Simulation summary

| Crystal | System | Functional | Remark | Result |
|---|---|---|---|---|
| gaseous SeMe(CF3) | name: methyl(trifluoromethyl)selenium | r²SCAN-D4//ωB97X-D3(BJ) | not checked against measurements | adiabatic ionization energy 9.07 eV; adiabatic electron affinity (the anion is in loosely held pieces) 0.34 eV; anion vertical detachment energy (the anion is in loosely held pieces) 3.14 eV |
| gaseous Rh(NO) | name: nitrosylrhodium | r²SCAN-D4//ωB97X-D3(BJ) | not checked against measurements | adiabatic ionization energy 8.05 eV; vertical electron affinity 1.03 eV; adiabatic electron affinity 1.10 eV; anion vertical detachment energy 1.18 eV |
| gaseous AsH2(OtBu) | name: (tert-butoxy)arsine | CCSD(T)//ωB97X-D3(BJ) | not checked against measurements; the ion is at best metastable | adiabatic ionization energy 8.76 eV; adiabatic electron affinity -0.29 eV; anion vertical detachment energy 1.09 eV |
| gaseous CF3CHI | - | ωB97M-V//ωB97X-D3(BJ) | not checked against measurements | adiabatic ionization energy 8.88 eV |
| gaseous BI2 | name: boron diiodide | ωB97M-V//ωB97X-D3(BJ) | - | adiabatic ionization energy 6.74 eV |
| gaseous SeO3 | name: selenium trioxide | r²SCAN-D4//ωB97X-D3(BJ) | not checked against measurements | adiabatic ionization energy 12.22 eV; vertical electron affinity 1.54 eV; anion vertical detachment energy 4.06 eV |
| gaseous MnCpF | name: (cyclopentadienyl)fluoromanganese | ωB97M-V//ωB97X-D3(BJ) | not checked against measurements | adiabatic ionization energy 8.21 eV; vertical electron affinity 0.29 eV |
| gaseous TiCl3 | name: titanium trichloride | r²SCAN-D4//ωB97X-D3(BJ) | not checked against measurements | adiabatic ionization energy 8.67 eV; vertical electron affinity 1.45 eV; adiabatic electron affinity 1.84 eV; anion vertical detachment energy 2.30 eV |
| gaseous RuS3 | name: ruthenium trisulfide | ωB97M-V//ωB97X-D3(BJ) | not checked against measurements; unsure, as CCSD(T) disagrees; the double hybrid and the other functionals disagree; spin-contaminated | adiabatic ionization energy (the cation is rearranged) 7.96 eV |
| gaseous AlFI | name: fluoroiodoaluminium | B2GP-PLYP-D3(BJ)//ωB97X-D3(BJ) | - | adiabatic ionization energy 7.72 eV |
| gaseous TiCl2Br | name: bromodichlorotitanium | r²SCAN-D4//ωB97X-D3(BJ) | not checked against measurements | adiabatic ionization energy 8.56 eV; vertical electron affinity 1.56 eV; adiabatic electron affinity 1.92 eV; anion vertical detachment energy 2.35 eV |
| gaseous EtCpH | name: 1-ethylcyclopentadiene | r²SCAN-D4//ωB97X-D3(BJ) | - | adiabatic ionization energy 7.59 eV |